Calculated properties

[WC] Mg2GaPN4 in Pmn2_1, Cu-on-Mg substitution, x_Cu = 25%: calculated widest band gap in the vicinity of the Fermi level = 1.836 eV, calculated energy of the lowest unoccupied state relative to the highest occupied state = 0.000 eV
[r2SCANh] CdZnSn2As4 in I-4: calculated widest band gap in the vicinity of the Fermi level = 0.679 eV, calculated energy of the lowest unoccupied state relative to the highest occupied state = 0.679 eV